* rutile GeO2 in P42/mnm: DFT (PBEsol) (remark: without LO-TO splitting) top optical phonon 817 cm⁻¹ [observed: highest zone-centre phonon 870 cm⁻¹ (rutile, B2g Raman)]